Q: What does r2SCAN meta-GGA give for an O atom (bonded to 2 Ga; to 2 Ga and 1 Zn without the defect; 2.39 Å from the defect) at interstitial H (charge +1; as a hydroxyl; nearest metals Zn at 2.5 Å, In at 2.7 Å, Ga at 3.2 Å, Ga at 3.4 Å and Zn at 3.5 Å) in underdense amorphous InGaZnO4 of density 5.24 g/cm³ (remark: such values missed their lab check; a learned potential made the glass)?
A: The quadrupole coupling C_Q of ¹⁷O is -4.94 MHz and the field-gradient asymmetry η is 0.50.